Simulation summary

[PBEsol with ACBN0's U's] stannite CuZn2InS4 in I-42m: site-averaged ACBN0 Hubbard correction U for the p manifold of the anion with the highest electronegativity = 3.7 eV
[DFT (r2SCAN)] ScMn6Sn6 in P6/mmm: crystal density = 7.39 g cm⁻³, signed distance to the hull of all other phases (positive above) = 4 meV atom⁻¹, E_coh per atom = 3.44 eV per atom, electronic density of states at the Fermi level N(EF) = 0.55 per eV per atom
[DFT (r2SCAN)] SrHf15Ge16 in Cm, spin polarization neglected: atomic volume = 19 A^3/atom
[a search for hops corrected in HSE06 (with a learned potential, which alone relaxed some or all structures)] MgCrTi(PO4)3 in R3c, ion: H, by: interstitial, directions: 3: 3D migration barrier of interstitial H (HSE06) = 0.998 eV
[DFT (r2SCAN)] spinel CdIn2O4 in Fd-3m, (100) surface (remark: may be polar): γ_surf = 1.5 J m-2
[DFT (r2SCAN)] Ba3YRu2O9 in P63/mmc: net magnetic moment μ = 0.0 μB per atom
[DFT (r2SCAN)] Sc8MgC5 in C2/m: E_f = -0.6 eV per atom
[r²SCAN+rVV10] Pb15FeS48 in Cm: modulus of elasticity in shear = 10 GPa, Young's modulus of elasticity = 26 GPa
[r²SCAN+rVV10] ThRu3Si2 in P6/mmm: E_f = -0.8 eV per atom
[hybrid DFT (HSE06)] Ni2O(SO4) in C2/m (remark: the magnetic order is undecided): site magnetic moment (max.) = 1.70 μ_B, saturation magnetization = 0.00 T, E(lowest non-FM order) − E(FM) = -1 meV per magnetic atom
[a hydrogen-like model (on r²SCAN+rVV10's band mass)] ordered Sn0.5Ge0.5Te in Pm, Cu_Sn (remark: a hydrogen-like estimate): energy of the defect's acceptor level (E_VBM = 0) = 0.00 eV
[r²SCAN+rVV10] (11-20) ordered ZnSe0.5S0.5 surface in P3m1: ionization energy = 6.1 eV
[r²SCAN+U, at the ground state's structure] HeLu2Hf2O7 in Fd-3m: predicted Ce³⁺ 5d level position below the host CBM = 0.78 eV
[DFT (r2SCAN)] (0001) Ti2HgN surface in P63/mmc: work function = 4.1 eV
[rev-vdW-DF2] ordered Ta2Se0.5S0.5 in P4mm: crystal density = 12.92 g cm⁻³, signed distance to the hull of all other phases (positive above) = 25 meV atom⁻¹, electronic density of states at the Fermi level N(EF) = 0.60 per eV per atom
[r²SCAN+U] CrTiO3(OH) in Pmc21: E_f = -2.5 eV per atom
[DFT (r2SCAN)] (001) BaSrCuSi surface in Amm2: γ_surf = 0.3 J m-2
[r²SCAN+rVV10] Sc3SiTe2 in P-3m1: bulk modulus B = 70 GPa
[hybrid DFT (HSE06)] Zn7P10 in Fdd2: calculated Eg = 2.1 eV
[hybrid DFT (HSE06)] SrAlSiN3 in Cc: calculated minimum direct band gap = 4.74 eV
[r²SCAN+rVV10] (100) Ag2CdGeTe2S2 surface in C2: ionization energy = 5.1 eV
[DFT (r2SCAN)] NiCuSb2 in P-3m1, (10-10) surface, slab: large: r²SCAN adsorption energy of H = 0.001 eV
[hybrid DFT (HSE06)] NdCuS2 in P21/c (remark: 4f levels left out): calculated minimum direct band gap = 2.06 eV, bandgap calculated with spin–orbit coupling (SOC) = 2.06 eV
[DFT (r2SCAN)] Hf3PtN in Cmcm: minimum swap energy ΔE_swap over pairs of unlike atoms = 4.71 eV